Calculated properties

We ran r2SCAN+rVV10 on wurtzite GaN doped with Ge (12.5% of cation sites), charge-compensated by cation vacancies (4.17% of cation sites) (0 GPa, one Ga40Ge6N48 quasirandom supercell, spatially uniform +P to −P switching through P6_3/mmc) (remark: not checked against measurements) and found that its energy barrier for polarization reversal is 424.0 meV per formula unit, its total energy change on polarization reversal with the dopant configuration frozen is 8.5 meV per formula unit and its P_sp (half the switching charge along c) is 134.8 μC cm⁻².

When Al,Gd-codoped polar orthorhombic (Pca2_1) HfO2 with Al on 3.12% and Gd on 3.12% of the cation sites and compensating vacancies on 1.56% of the O sites (zero stress, single Hf30AlGdO63 SQS, single domain, axis 1 ∥ long axis, axis 3 ∥ P (fluorite reference)) is calculated with r2SCAN+rVV10 (remark: not checked against measurements), the piezoelectric tensor element e33 is -1.45 C m⁻², the piezoelectric tensor element e31 is -1.70 C m⁻², the piezoelectric tensor element e32 is -1.41 C m⁻², the piezoelectric tensor element e15 is -0.22 C m⁻² and the piezoelectric tensor element e24 is 0.68 C m⁻².

When a supported Cu_4 cluster on bare GaN(10-10) (energetically preferred 3D or upright adsorption geometry) is calculated with r2SCAN+rVV10, the min. d(Cu–Cu), intracluster is 2.26 Å, the nearest-neighbor distance to a surface N atom is 1.87 Å, the net Bader charge of the cluster is 0.32 e, the Σm_Hirshfeld over the cluster atoms (spin only) is 0.0 μB and the adhesion energy from a single-point free-cluster reference at the supported geometry (positive if bound) is 5.71 eV.

We ran LAK on r2SCAN geometries on the 18 Zn atoms in amorphous In-Ga-Zn oxide (In:Ga:Zn = 2:1:1) (defect-free, quenched sample 4) (remark: such values missed their lab check; a learned potential made the glass) and found that its overall mean magnitude of the ⁶⁷Zn NMR quadrupolar coupling C_Q is 21.0 MHz, its ⟨abs(C_Q)⟩ of ⁶⁷Zn over the 12 sites with 4 Zn–O bonds each is 21.7 MHz and its ⟨abs(C_Q)⟩ of ⁶⁷Zn over the 6 sites with 5 Zn–O bonds each is 19.5 MHz.

When an In atom (bonded to 5 O; 3.80 Å from the defect) at an O vacancy (charge 0; the missing O was bonded to 2 In, 1 Ga and 1 Zn; nearest metals Ga at 1.6 Å, Zn at 1.7 Å, In at 2.5 Å, In at 3.2 Å and Ga at 3.8 Å) in low-density amorphous InGaZnO4 (5.24 g/cm³) is calculated with LAK on r2SCAN geometries (remark: such values missed their lab check, which had only other elements; a learned potential made the glass), the nuclear quadrupole interaction constant C_Q(¹¹⁵In) is 216 MHz.

When the aqueous cleavage of the In-O bond of In(OH)2(H2O)-OSn(OH)3 (a cluster model of an oxide of In, Ga, Zn or Sn, such as IGZO or ITO) by HF2⁻ (plus 3 explicit H2O, etchant conc. 1 M, route beginning with attachment of the incoming group to the metal) is calculated with ωB97M-V/C-PCM//B3LYP-D4 (remark: this method missed its lab check; in ωB97M-V/SMD it lies below a neighboring minimum, so is no barrier from that side; includes the metal's uptake of water; the metal may hold too few waters; forms with a further bridge, which can be much lower, were left out), the G(TS3, In-O breaking) − ΣG(isolated reactants) at 25 °C is -102.5 kJ/mol.

We ran DFT (r2SCAN) on the asymmetric 35.4° grain boundary (1 -4 1)/(-11 -4 5) (Σ27) in bcc Mo and found that its distance from the center of the largest interstitial hole to the nearest nucleus is 2.30 Å.

When the reaction Ru(cymene)(tmm)* → Ru(tmm)* + cymene* on Ru(0001) (cymene: p-cymene, tmm: trimethylenemethane) is calculated with r2SCAN+rVV10//rev-vdW-DF2 (remark: the same calculation in rev-vdW-DF2 missed its lab check; DFT didn't follow the whole path; the saddle is mainly another motion than the bond's breaking), the E_TS − E_IS, with the adsorbed reactant as initial state is 0.87 eV and the transition-state level on the energy profile, with the gas-phase reactant as zero is -1.41 eV.

When chlorine at the coincidence-lattice interface of rhodium (111) with the titanium-terminated (111) face of TiN (solute replacing Rh, d = 1.2 Å from the interface plane, solute density 1/1.00 nm⁻², coincidence cell 16:13, twist 13.9°, ε(TiN) = -0.4%, -0.4%) is calculated with DFT (r2SCAN) (remark: not checked against measurements; an idealized interface, with no sites tried inside the TiN), the segregation energy ΔE_seg from a bulk Rh substitutional site (negative if bound) is -0.76 eV.

When AlNb2 (P42/mnm, No. 136) is calculated with optB88-vdW//rev-vdW-DF2, the harmonic formation enthalpy at 298 K is -0.278 eV per atom.

When bismuth at the boron position in hexagonal BN is calculated with G0W0 from r2SCAN + r2SCAN+rVV10 relaxation energies (remark: spin-orbit coupling matters here, and is left out; the host's gap may be too narrow; not converged with the cell's size; not checked against measurements), the (+1/0) defect level above the top of the valence band is 0.49 eV and the (0/−2) defect level above the top of the valence band is 5.18 eV.

We ran DD-PBE0 on r2SCAN geometries on Ru_i in amorphous HfAl2O5 (defect charge 0, energetically preferred site of each cell, arithmetic mean over cells) (remark: not checked against measurements; a learned potential made the glass; the glass settled further in some cells) and found that its E_sol (ref. free Ru atom) is -1.83 eV.

We ran transition-state theory on HSE06-D3(BJ)//r2SCAN+rVV10 on the reaction Mo(CO)3(cht·H)* + H2 → Mo(CO)2(cht·H)(H2)* + CO on amorphous SiO2 with 4.1 OH per nm², carrying the product of O-H* + Mo(cht)(CO)3 → O-Mo(CO)3(cht·H)* (1.45 nm² cell, gas at 10 Pa) (remark: not checked against measurements; from a constrained structure, not a true saddle; one patch of a glass that a learned potential made; the slab has a lower form; with estimated vibrations) and found that its log10 of the rate constant from the adsorbed state in s⁻¹ at 250 °C is -0.6.

When the gas-phase reaction ScCl3(PH3) → ScCl3 + PH3 is calculated with a collision-limit estimate on PBE0-D3(BJ) (remark: not checked against measurements), the upper limit of log10 k∞ (k∞ in s⁻¹) at 200 °C is 6.9, the upper limit of log10 k∞ (k∞ in s⁻¹) at 300 °C is 8.6 and the upper limit of log10 k∞ (k∞ in s⁻¹) at 400 °C is 9.9.

We ran DFT-PBEsol on oxygen-deficient La-doped rutile TiO2 (2 Ti-site La and 1 O vacancy in 8 f.u.) (lowest-energy ordering identified, epitaxial (001) film strained biaxially by 0%, P1, parent rutile axes with a ≤ b) (remark: the same calculation in PBEsol on the r2SCAN+rVV10 structure missed its lab check; the rutile cell is partly reconstructed) and found that its electronic contribution to the permittivity along a is 4.95, its high-frequency dielectric constant along b is 5.03 and its optical-frequency dielectric constant for E ∥ c is 5.47.

We ran DFT (LDA) on zincblende AlN with 12.5% B cation substitution (relaxed lattice parameters and positions (zero stress), one Al42B6N48 SQS, no configurational averaging) (remark: not checked against measurements) and found that its a-axis length is 4.252 Å.

We ran LAK on r2SCAN geometries on an O atom (bonded to 1 Ga and 2 Zn; 2.87 Å from the defect) at an O vacancy (charge 0; the missing O was bonded to 1 Ga and 2 Zn; nearest metals Ga at 1.6 Å, Zn at 1.7 Å, Zn at 2.4 Å, Zn at 2.8 Å and Zn at 2.8 Å) in amorphous Ga-Zn-O with Ga:Zn = 1:5 (remark: such values missed their lab check; a learned potential made the glass; the sign means little, as η is near 1) and found that its NQCC C_Q for ¹⁷O is -3.27 MHz.

When the isolated neutral C–Tl diatomic system (positive sign corresponds to δ+ on Tl, lowest electronic state obtained) is calculated with scalar-relativistic r2SCAN, the dipole moment with the atoms 1.8 Å apart is 1.60 D and the dipole moment with the atoms 2 Å apart is 2.14 D.

We ran r2SCAN molecular dynamics on the recoil ejection of N from the surface of bare β-Si3N4(10-10) (outermost surface N, 2-fold coordinated to Si, one run after a 10.2 eV kick straight out along the normal, lateral cell area 1.32 nm², 0 K) and found that its ΔE_pot(t = 60.62 fs) is 8.25 eV.

We ran r2SCAN on r2SCAN+rVV10 geometries on an O atom (bonded to C; O-C 1.16 Å; one of 2 alike) of gaseous dicobalt octacarbonyl (Co2(CO)8) (isolated gas-phase molecule) and found that its ground-state Bader charge of O is -1.14 e and its final-state Bader charge of O, including the core-hole charge is -0.69 e.

When Cl on O's site in amorphous In-Ga-Zn oxide (In:Ga:Zn = 5:1:6) is calculated with hybrid DFT (HSE06) (remark: a learned potential made the glass; not checked against measurements; some sites trap no further electrons; some of its traps are shallow in r2SCAN, and may ionise in a larger cell), the transition energy E(+1/-1), standard deviation over sites is 0.40 eV.

When the gas-phase oxidative addition of CH3OH to W(CO)5 to form WH(CH3O)(CO)5 is calculated with PBE0-D3(BJ)//ωB97X-D3(BJ) (remark: the same calculation in ωB97M-V missed its lab check on activation energies), the Δ‡H at 298 K (singlet PES, referenced to separated reactants) is 76.5 kJ/mol.

We ran PBEsol on HSE06 geometries on nitrogen at the oxygen position in ordered Hf0.5Zr0.5O2 (Pc, No. 7) (polar orthorhombic phase, Hf and Zr in alternate (001) planes, charge +2, spin 1/2, on the O site with 2 Hf and 1 Zr at a mean 2.11 Å, about C1 symmetry, nucleus: Zr with 7 O at 2.02 to 2.45 Å, 3.25 Å from the atom with the most spin) (remark: the isotropic part is numerically unsure by about 3 MHz; the isotropic part lacks core polarization) and found that its a_iso(⁹¹Zr) is -15.0 MHz.

We ran B2GP-PLYP-D3(BJ)//ωB97X-D3(BJ) on the gas-phase dissociative ionization e⁻ + AcOnBu → nBu⁺ (rearranged) + OAc + 2 e⁻ (parent molecule: butyl acetate) (remark: this method's mean absolute error is over its lab check's limit) and found that its 0 K thermochemical threshold energy is 10.75 eV.

When wurtzite AlN with Sb on 8.33% of the cation sites (stress-free, one quasi-random Al44Sb4N48 cell) is calculated with r2SCAN+rVV10 (remark: this method missed its lab check), the electromechanical coupling coefficient k_t² is 1.7 %.

When a Ga atom (bonded to 4 O; 3.59 Å from the defect) at interstitial H (charge -1; as H on metal; nearest metals Ga at 1.6 Å, Zn at 1.8 Å, Ga at 3.0 Å, Ga at 3.3 Å and Zn at 3.4 Å) in amorphous In-Ga-Zn-O (In:Ga:Zn = 1:3:2) is calculated with HSE06 on r2SCAN geometries (remark: such values missed their lab check; a learned potential made the glass; usually not the lowest form at this charge), the ⁷¹Ga quadrupolar coupling constant C_Q is -20.6 MHz.

When BH2 on the (111) surface of nickel is calculated with RPBE//rev-vdW-DF2 (remark: the same calculation in rev-vdW-DF2 missed its lab check), the formation energy with BH3(g) and H2(g) as reference states is -1.35 eV.

When the gas-phase reaction IrHF4 → IrF3 + HF is calculated with transition-state theory on ωB97M(2)//PBE0-D3(BJ) (remark: not checked against measurements; spin-orbit coupling is treated only roughly; a ground state's spin is unsure), the log10(k∞/s⁻¹) at 200 °C is 6.2, the log10(k∞/s⁻¹) at 300 °C is 7.5 and the log10(k∞/s⁻¹) at 400 °C is 8.4.

We ran transition-state theory on r2SCAN+rVV10 on the reaction MoCl5 → MoCl4* + Cl* at a full inhibitor layer of trimethylamine (bound by NMe3 → C3H8N* + ½ H2; 3.4 per nm²), less one molecule per cell, on bare tungsten(110) (A = 1.48 nm², P = 10 Pa) (remark: not checked against measurements; an unconfirmed saddle; other bonds change too; with estimated vibrations) and found that its lg(r_net / s⁻¹) per site, competing pathways excluded, T = 250 °C is 4.1, its lg(r_net / s⁻¹) per site, competing pathways excluded, T = 400 °C is 4.1 and its lg(r_net / s⁻¹) per site, competing pathways excluded, T = 550 °C is 4.0.

When the reaction Ru(EtCp)2 → C14H17Ru* + H* (by C-H scission; Ru(EtCp)2 = bis(ethylcyclopentadienyl)ruthenium) at a full inhibitor layer of ethanol (bound by EtOH → C2H5O* + ½ H2; 4.7 per nm²), less one molecule per cell, on bare Cu(111) (1.48 nm² cell) is calculated with rev-vdW-DF2//r2SCAN+rVV10 (remark: not checked against measurements; an unconfirmed saddle; the inhibitors move aside, over an unknown barrier), the E_TS − E(separated reactants) is 0.97 eV, the activation barrier from the adsorbed state is 1.61 eV and the TS energy on the inhibited surface relative to that on the uninhibited surface, each at its best site is 0.63 eV.

When the SiH⁺ + NCO⁻ channel in the electron-impact ion-pair dissociation of gas-phase SiH(NCO) is calculated with PBE0-D3(BJ)//ωB97X-D3(BJ) (remark: not checked against measurements), the 0 K thermochemical threshold energy is 9.33 eV.

When the etch step (*Si)GeHCl2 + H2O(g) → *SiH + GeHCl2(OH)(g) (H2O breaking the last Ge-Si back bond) on Si(111) with a monolayer of H (one on each outermost Si atom) (cell area 1.15 nm²) is calculated with r2SCAN+rVV10, the new Si-H bond length in the product is 1.50 Å.